DFT results

r2SCAN meta-GGA predicts that TiNb₂Ge₂ (P4/mbm, No. 127) has a L* of 76, a CIE a* of 4, a CIE 1976 b* coordinate of 2 and a chroma C* of 4.

r2SCAN meta-GGA predicts that Ir₂PdZn₆ (P3̄1m, No. 162) has a L* of 78, a CIE a* of 0.00, a CIE 1976 b* coordinate of 10 and a chroma C* of 10.

r2SCAN meta-GGA gives LaPdAl₆ (P4/mmm, No. 123) a L* of 80, a CIE a* of 1, a CIE 1976 b* coordinate of 0.00 and a chroma C* of 1.

r2SCAN meta-GGA predicts that Mg2Pd8Zn (P4/mmm) has a L* of 81, a CIE a* of 0.00, a CIE 1976 b* coordinate of 0.00 and a chroma C* of 1.

r2SCAN meta-GGA gives Hf2Rh5Ge (Pbam) a L* of 78, a CIE a* of 0.00, a CIE 1976 b* coordinate of 1 and a chroma C* of 1.

r2SCAN meta-GGA predicts that TaMo₃BeB₃ (Amm2, No. 38) has a L* of 76, a CIE a* of 0.00, a CIE 1976 b* coordinate of 3 and a chroma C* of 3.

r²SCAN+rVV10 predicts that C (P63/mmc) has a L* of 56, a CIE a* of 1, a CIE 1976 b* coordinate of 1 and a chroma C* of 1.

r2SCAN meta-GGA gives Hf₂VRu₅B₂ (P4/mbm, No. 127) a L* of 80, a CIE a* of 1, a CIE 1976 b* coordinate of 0.00 and a chroma C* of 1.